Crystal; Symmetry; System; Method; Remark; Result
RuPd₇; Fm3̄m; neutral palladium vacancy (V_Pd) (next to 12 Pd), supercell of 32 atoms; r2SCAN; -; density of states within about 0.4 eV of the Fermi energy 1.515 states/eV per atom
Y₂GaTe; R3̄m; -; HSE06; -; density of states within about 0.4 eV of the Fermi energy 0.339 states/eV per atom
TiMoN; P4/nmm; tungsten-on-molybdenum substitution (W_Mo), substituted fraction x = 1/8; LAK; -; density of states within about 0.4 eV of the Fermi energy 0.525 states/eV per atom
Hf₂ZrNbN₄; Pmm2; neutral hafnium vacancy (V_Hf) (site 1 of 2), supercell of 32 atoms; r²SCAN+SOC; -; density of states within about 0.4 eV of the Fermi energy 0.284 states/eV per atom
infinite-layer BaCuO₂; -; neutral oxygen vacancy (V_O), supercell of 32 atoms; GAM; -; density of states within about 0.4 eV of the Fermi energy 0.225 states/eV per atom
ZrCuGe2; P4/nmm; -; GAM; -; density of states within about 0.4 eV of the Fermi energy 0.344 states/eV per atom
LaZnAl; Imm2; neutral lanthanum vacancy (V_La) (site 2 of 2), supercell of 24 atoms; r2SCAN; doubtful: the average over energy may be far from the value at the Fermi level itself, and can even change the other way; density of states within about 0.4 eV of the Fermi energy 0.505 states/eV per atom
Mo2PtC; P-3m1; N substituting for C, 1 in 9; r2SCAN; -; density of states within about 0.4 eV of the Fermi energy 0.668 states/eV per atom
Ti₃Zn₂N; P4₁32; neutral titanium vacancy (V_Ti), supercell of 24 atoms; PBEsol; -; density of states within about 0.4 eV of the Fermi energy 0.839 states/eV per atom
Mg₂VIn₃S₈; R3̄m; neutral magnesium-on-indium antisite defect (Mg_In), supercell of 28 atoms; HSE06; -; "density of states within about 0.4 eV of the Fermi energy 0.202 states/eV per atom; degree of spin polarisation around E_F 57.25 %; total spin magnetic moment of the cell 3 Bohr magnetons; largest on-site spin moment 1.676 Bohr magnetons"
Ti₇VSi₈; Pmmm; -; PBEsol; -; "density of states within about 0.4 eV of the Fermi energy 0.618 states/eV per atom; Voigt–Reuss–Hill shear modulus 53.43 GPa; Hill Young's modulus E_H 143.1 GPa; ν (Hill average) 0.339"
Y5Pt2Ag; Fmmm; Ir substituting for Pt, 1 in 8; r2SCAN; -; density of states within about 0.4 eV of the Fermi energy 0.943 states/eV per atom
Ti₆Ta₂Mo; P3̄; neutral tantalum vacancy (V_Ta), supercell of 27 atoms; PBEsol; -; density of states within about 0.4 eV of the Fermi energy 1.282 states/eV per atom
Zr₂Ta₂AlC₃; P3m1; neutral tantalum-on-zirconium antisite defect (Ta_Zr) (site 2 of 4), supercell of 48 atoms; PBEsol; -; density of states within about 0.4 eV of the Fermi energy 0.321 states/eV per atom
La₃Co₃Ni₃As₅P; Cmme; closely spaced dopants; r²SCAN+rVV10; -; "density of states within about 0.4 eV of the Fermi energy 0.546 states/eV per atom; pairwise interaction energy ΔE_int (positive = repulsive) -0.069 eV"
TaNbN₂; P3m1; tin-on-niobium substitution (Sn_Nb) (site 1 of 4), doped with 8.33% tin; PBEsol; -; density of states within about 0.4 eV of the Fermi energy 0.227 states/eV per atom
ZrTi₅C₆; P3̄m1; nitrogen-on-carbon substitution (N_C) (site 1 of 3), substituted fraction x = 1/24; HSE06; -; density of states within about 0.4 eV of the Fermi energy 0.110 states/eV per atom
In5As2Sb3; C2/m; neutral In vacancy (next to 3 As and 3 Sb), 30-atom cell; r2SCAN; -; density of states within about 0.4 eV of the Fermi energy 0.408 states/eV per atom
Ti₂MnIr₂NiAl₂; P4̄m2; ruthenium-on-iridium substitution (Ru_Ir) (site 1 of 2), substituted fraction x = 1/8; optB88-vdW; -; density of states within about 0.4 eV of the Fermi energy 0.510 states/eV per atom
CaCo₆Sb₄; P6̄m2; -; BLYP; -; "density of states within about 0.4 eV of the Fermi energy 0.924 states/eV per atom; degree of spin polarisation around E_F -15.63 %; largest on-site spin moment 0.476 Bohr magnetons"
NbAu₂; P6/mmm; rhenium-on-gold substitution (Re_Au), doped with 5.56% rhenium; r2SCAN; -; density of states within about 0.4 eV of the Fermi energy 0.437 states/eV per atom
BaLaTe₂; R3m; -; HSE06; -; density of states within about 0.4 eV of the Fermi energy 0.484 states/eV per atom
Ba₄PtPd₂; I4̄2d; aluminum-on-platinum substitution (Al_Pt), substituted fraction x = 1/4; PBEsol; -; density of states within about 0.4 eV of the Fermi energy 0.540 states/eV per atom
Y2Au2In; P4/mbm; neutral Y vacancy, 30-atom cell; HSE06; -; density of states within about 0.4 eV of the Fermi energy 0.511 states/eV per atom